{"compound": "orthorhombic YRhAl", "space_group": "Pnma, No. 62", "method": "r²SCAN", "first-neighbor distance r(Rh–Al) [Å]": 2.59, "first-neighbor distance r(Y–Rh) [Å]": 2.73}